{"compound": "orthorhombic SiGe2", "space_group": "C222_1", "method": "GFN1-xTB (tight binding)", "G_VRH [GPa]": 38.73, "isotropic Young's modulus in the Voigt–Reuss–Hill (VRH) scheme [GPa]": 95.58, "polycrystalline Poisson's ratio ν (Hill average)": 0.234, "Vickers hardness (empirical model) [GPa]": 5.848, "polycrystalline longitudinal sound velocity [km s⁻¹]": 5.015, "polycrystalline transverse sound velocity [km s⁻¹]": 2.955}